Calculated properties

Task: estimate the r2SCAN+rVV10 with HSE06 band edges result for F-43m CdS(100) on I-42d MgSiAs2(001), fit 2 (remark: not checked against measurements).
Answer: valence band lineup (CdS measured from MgSiAs$_2$) -0.88 eV and conduction band lineup (CdS measured from MgSiAs$_2$) -0.52 eV

Task: estimate the r2SCAN+rVV10 with HSE06 band edges result for gallium phosphide (110) covered by ScAlN$_2$ (110) [wurtzite (10-10)].
Answer: valence band lineup (ScAlN$_2$ measured from GaP) -1.64 eV and conduction band lineup (ScAlN$_2$ measured from GaP) 0.36 eV

Q: What does r2SCAN+rVV10 with HSE06 band edges give for AgYTe$_2$ (101) covered by hexagonal cadmium selenide (10$\bar{1}$0)?
A: The valence band lineup (CdSe measured from AgYTe$_2$) is -0.92 eV and the conduction band lineup (CdSe measured from AgYTe$_2$) is -0.90 eV.

Task: estimate the r2SCAN+rVV10 with HSE06 band edges result for strontium metaantimonate (10$\bar{1}$1) covered by calcium orthovanadate (100).
Answer: valence band lineup (Ca$_3$V$_2$O$_8$ measured from SrSb$_2$O$_6$) 0.74 eV and conduction band lineup (Ca$_3$V$_2$O$_8$ measured from SrSb$_2$O$_6$) 0.88 eV

Task: estimate the r2SCAN+rVV10 with HSE06 band edges result for ilmenite-type calcium stannate (10$\bar{1}$4) covered by barium peroxide (001).
Answer: valence band lineup (BaO$_2$ measured from CaSnO$_3$) 1.11 eV and conduction band lineup (BaO$_2$ measured from CaSnO$_3$) 0.17 eV

Task: estimate the r2SCAN+rVV10 with HSE06 band edges result for potassium hydride (110) covered by ceria (110).
Answer: valence band lineup (CeO$_2$ measured from KH) -1.36 eV and conduction band lineup (CeO$_2$ measured from KH) -2.39 eV

Q: What does r2SCAN+rVV10 with HSE06 band edges give for silver gallium sulfide (101) covered by aluminum phosphide (110)?
A: The valence band lineup (AlP measured from AgGaS$_2$) is -0.15 eV and the conduction band lineup (AlP measured from AgGaS$_2$) is -0.15 eV.

Q: What does r2SCAN+rVV10 with HSE06 band edges give for P21/c As2Se3(010) on Fm-3m Rb2TeCl6(110)?
A: The valence band lineup (As$_2$Se$_3$ measured from Rb$_2$TeCl$_6$) is 1.45 eV and the conduction band lineup (As$_2$Se$_3$ measured from Rb$_2$TeCl$_6$) is 0.34 eV.